First-principles data

crystal	space group	case	theory	remark	result
Nb₂MnSi₂	P4/mbm	-	BEEF-vdW	not the ground state	DOS near EF (about ±0.2 eV) 0.540 states/eV per atom; spin polarization near the Fermi level -7.50 %; highest spin moment of any atom 2.817 μB
PtTa₂S₂Se₄	-	point defect P_{Se} (3-fold site) in a sheet, doped with 8.33% phosphorus	r2SCAN meta-GGA	doubtful	electron work function 5.48 eV
alpha-YSF	P4/nmm	(100) surface, 9.3 Å film	r2SCAN+D3(BJ)+SOC	-	IP 5.73 eV
In₄Al₄As₃Sb₅	Cm	neutral point defect Cuᵢ, 32-site supercell	r2SCAN meta-GGA	-	largest host-atom relaxation distance 0.129 Å
yttrium orthoaluminate	Pnma	point defect Pb_{Y}, 1/8 substitution	r2SCAN meta-GGA	-	substitution energy E_sub 8.13 eV
Pt₈Ag(100) surface	I4/mmm	slab thickness = 20.2 Å	HLE17	-	electron work function 6.18 eV
RhPt₃In(001) surface	Cmcm	slab thickness = 3.9 Å	r2SCAN+D3(BJ)-ATM	-	electron work function 5.10 eV
ZnIn₂S₂Se₂	P1	point defect P_{S} (site 2 of 2), 1/10 substitution	DD-RSH-CAM	-	theoretical max. energy gap near EF 1.833 eV; theoretical gap between the highest occupied and lowest unoccupied levels 1.833 eV; net spin magnetic moment per cell 1 μB; highest spin moment of any atom 0.473 μB